Formula & Space group & Case & Functional & Remark & Result \\
\hline
monoclinic hafnium oxide & - & Lu$_{\mathrm{Hf}}$-N$_{\mathrm{O}}$ associate & PBE0 & the host may rearrange around Lu_Hf–N_O(+3); the host may rearrange around Lu_Hf–N_O(+2) & (+3/+2) triple donor level above the valence band 1.82 eV \\
SrSi$_7$N$_{10}$ & Pc, no. 7 & C$_{\mathrm{N}}$, crystallographic site 2a located at 0.63, 0.13, 0.3 & HSE & - & (0/−1) acceptor level above the valence band 1.65 eV; (0/−1) acceptor level below the conduction band 3.67 eV \\
T2-MgAl2C2 & P-3m1 & Si on Al's site & r2SCAN with HSE06 band edges & - & (+1/0) donor level above the valence band 2.48 eV; (+1/0) donor level below the conduction band 0.01 eV \\
C$_{16}$H$_6$O$_8$Pb$_2$ & C2/m, no. 12 & v$_{\mathrm{H}}$, 8j site at (0.09, 0.38, 0.72) & HSE & - & (+1/0) donor level above the valence band 1.88 eV; (+1/0) donor level below the conduction band 1.37 eV; (0/−1) acceptor level above the valence band 2.55 eV; (0/−1) acceptor level below the conduction band 0.70 eV \\
ZnBeGe$_2$As$_4$ & I$\bar{4}$2m, no. 121 & Sm$_{\mathrm{Zn}}$ & HSE & 4f levels left out & (+1/0) donor level above the valence band 0.45 eV; (+1/0) donor level below the conduction band 0.01 eV \\
Al$_2$CS & I$\bar{4}$2d, no. 122 & Mg$_{\mathrm{Al}}$ & r2SCAN with HSE06 band edges & - & (0/−1) acceptor level above the valence band 1.10 eV; (0/−1) acceptor level below the conduction band 1.43 eV \\
ordered Mg$_{0.75}$Hg$_{0.25}$Se & P$\bar{4}$3m, no. 215 & v$_{\mathrm{Mg}}$ & HSE & - & (+4/+3) transition level above the valence band 0.13 eV; (+4/+3) transition level below the conduction band 2.20 eV; (+3/+2) triple donor level above the valence band 0.15 eV; (+3/+2) triple donor level below the conduction band 2.18 eV; (+2/0) transition level above the valence band 0.72 eV; (+2/0) transition level below the conduction band 1.61 eV \\
wurtzite ZnO & P63mc & Sn on Zn's site next to a vacancy of O & HSE & Sn_Zn–v_O(+4) may not be converged & (+4/+2) transition level above the valence band 0.02 eV; (+4/+2) transition level below the conduction band 2.51 eV \\
ZnBaAsF & P4/nmm, no. 129 & La$_{\mathrm{Ba}}$ & r2SCAN with HSE06 band edges & - & (+1/0) donor level above the valence band 0.99 eV; (+1/0) donor level below the conduction band 0.01 eV \\
ordered Sr$_{0.5}$Ca$_{0.5}$Se & P4/nmm, no. 129 & Li$_{\mathrm{Ca}}$ & r2SCAN+rVV10 with HSE06 band edges & further charges may be stable & (0/−1) acceptor level above the valence band 0.49 eV; (0/−1) acceptor level below the conduction band 2.51 eV \\
HgCu$_2$SiSe$_3$S & Cm, no. 8 & N$_{\mathrm{Se}}$, site multiplicity 4, Wyckoff letter b, coordinates 0.13, 0.22, 0.75 & r2SCAN with HSE06 band edges & - & (0/−1) acceptor level above the valence band 0.05 eV; (0/−1) acceptor level below the conduction band 1.03 eV \\
bismoclite (bismuth oxychloride) & - & v$_{\mathrm{O}}$ & DD-RSH-CAM & further charges may be stable & (+2/0) transition level above the valence band 2.83 eV; (+2/0) transition level below the conduction band 1.23 eV \\